We ran DFT-LDA on Hf$_4$TiSi$_5$ in Immm, orthorhombic (remark: doubtful: it includes the strain energy of another functional's geometry) and found that its ΔE$_f$ is -0.56 eV atom⁻¹.